crystal  symmetry  system  functional  remark  result  measured
PbPdO2  Imma  -  r2SCAN  -  E<sub>form</sub> -0.93 eV atom⁻¹  -
α-PbO2-type GeO2  Pbcn  -  r2SCAN, without spin-orbit coupling, averaged at 300 K, over all directions  -  direction-averaged hole mass 2.31 m_0  -
rhombohedral HoOF  -  -  vdW-DF3-opt2  -  crystal density 8.61 g/cm3; energy relative to competing phases -30 meV per atom  HoOF (phase not stated): density 8.4 g/cm³
Ti<sub>2</sub>NiAl<sub>3</sub>(11-20) surface  P6<sub>3</sub>/mmc, #194  -  r2SCAN  -  γ<sub>surf</sub> 1.96 J/m^2  -
Y<sub>7</sub>Zr<sub>8</sub>TiN<sub>16</sub>  P-1, #2  no spin  r2SCAN  -  E<sub>form</sub> -1.94 eV atom⁻¹  -
Nb<sub>3</sub>B<sub>2</sub>(110) surface  P4/mbm, #127  -  r2SCAN  -  work function φ 3.63 eV  Nb3B2 (P4/mbm): work function 3.37 eV (298 K)
TeSe  P3121  (10-10) surface  r2SCAN+rVV10  -  γ<sub>surf</sub> 0.22 J/m^2  -
MgNb<sub>2</sub>Ru<sub>3</sub>(21-32) surface  P-3m1, #164  -  r2SCAN  -  work function φ 3.76 eV  -
V2AlB6  P6/mmm  -  a learned potential, on slabs that it relaxed and DFT didn't  -  mean surface energy γ of the equilibrium morphology (slabs relaxed by ML force field, not by DFT) 2.63 J/m^2; percentage area of the dominant form in the equilibrium habit, from slabs optimised with a machine-learned interatomic potential and not DFT 60 %; flatness of the Wulff polyhedron based on surface slabs relaxed only with a machine-learned force field 1.095; ECS sphericity from MLFF-relaxed slabs without DFT relaxation 0.94  -
Li<sub>2</sub>PtO<sub>2</sub>(010) surface  Immm, #71  -  r2SCAN  -  γ<sub>surf</sub> 0.76 J/m^2  -
Zn<sub>2</sub>GeSiN<sub>4</sub>  P2<sub>1</sub>, #4  -  r2SCAN  -  average volume per atom 10.8 A^3/atom  -
CsCl-type LuRh  -  -  r2SCAN  -  crystal density 12.46 g/cm3; energy relative to competing phases -164 meV per atom; atomization energy per atom 5.90 eV atom⁻¹; N(E<sub>F</sub>) 0.32 per eV per atom  -
monoclinic Dy<sub>2</sub>O<sub>3</sub>  C2/m, #12  -  an optimally tuned hybrid  4f levels left out  theoretical energy band gap 6.33 eV  Dy2O3 (Ia-3): band gap 5.0 eV
Pr<sub>5</sub>Si<sub>3</sub>(102) surface  I4/mcm, #140  slab: large  RPBE  -  RPBE adsorption energy of H -0.88 eV  -
ZrNb<sub>3</sub>C<sub>4</sub>(01-18) surface  R-3m, #166  -  the study of adsorption in HSE06 (starting from r2SCAN's structures)  -  energy of oxygen adsorption with the Heyd–Scuseria–Ernzerhof (HSE06) functional 0.067 eV  -
Co<sub>15</sub>Sn(CO<sub>3</sub>)<sub>16</sub>  R-3, #148  element: Co  PBEsol+U+V  -  mean Hubbard parameter U from linear-response calculations 7.84 eV; average metal–ligand intersite Hubbard V from linear response 0.95 eV; d-projected weight at the valence-band maximum (VBM) within PBEsol+U+V 2 %  -